DFT results

Q: What does DFT (r2SCAN) give for KAlSeTe in I2_12_12_1, No. 24 (+1.2% [010] uniaxial strain)?
A: The lowest optical phonon at the zone centre (negative if imaginary) is 43.90 cm⁻¹, the mean electronic relative permittivity is 4.642 and the long-wavelength refractive index (mean over directions) is 2.155.

Task: estimate the DFT (PBEsol) result for MgCd5S2Te4 in P3m1, No. 156 (P = 3 GPa).
Answer: lowest optical phonon at the zone centre (negative if imaginary) 14.41 cm⁻¹

Task: estimate the DFT (LDA) result for NaH2N in P-421m (-1.5% biaxial strain in the (001) plane, other dimensions held).
Answer: lowest optical phonon at the zone centre (negative if imaginary) 163.4 cm⁻¹

Q: What does PET-MAD-S 1.6+D3(BJ) (machine-learned potential) give for Na4RaP2 in R-3m, No. 166 (-3% [1-100] uniaxial strain)?
A: The lowest optical phonon at the zone centre (negative if imaginary) is 40.85 cm⁻¹.

Task: estimate the DFT (PBEsol) result for BaZrPb2O6 in P4mm.
Answer: lowest optical phonon at the zone centre (negative if imaginary) -98.92 cm⁻¹, mean electronic relative permittivity 6.358 and long-wavelength refractive index (mean over directions) 2.521

Task: estimate the MACE-MPA-0 (machine-learned potential) result for Ba9Te2Se in C2/m.
Answer: lowest optical phonon at the zone centre (negative if imaginary) 22.26 cm⁻¹

Task: estimate the hybrid DFT (HSE06) result for Ti6Sc2O in P-3m1, No. 164.
Answer: lowest optical phonon at the zone centre (negative if imaginary) 143.0 cm⁻¹

Q: What does HSE12s give for L10 VPt ((100) in-plane biaxial strain of +1.5%)?
A: The lowest optical phonon at the zone centre (negative if imaginary) is 162.7 cm⁻¹.